[r²SCAN] Ag2 Ba1 Mg1 (Cmcm): volume = 28 Å³ per atom